Computed values

| compound | case | theory | remark | C 1s binding energy shift relative to C bonded to 3 H and C in gas-phase AlEt3 [eV] | initial-state part of the C 1s shift (relative to C bonded to 3 H and C in gaseous AlEt3) [eV] | final-state (screening) part of the C 1s shift (relative to C bonded to 3 H and C in gaseous AlEt3) [eV] |
|---|---|---|---|---|---|---|
| NH2/NH-terminated β-Si3N4(0001) with 6.0 NH2 nm⁻² and 6.0 NH nm⁻² | C atom (in C2H7AlN; bonded to 3 H and C) of the adsorbed product of the step N-AlEt2* + NH3 → N-AlEt(NH2)* + C2H6 (earlier: AlEt3 monomer binds at N-H and loses Et as C2H6), adsorbed at a surface density of 0.67 × 10¹⁴ per cm² | r2SCAN ΔSCF on r2SCAN+rVV10 geometries | not checked against measurements; the product may have lower forms | -1.35 | -0.36 | -0.99 |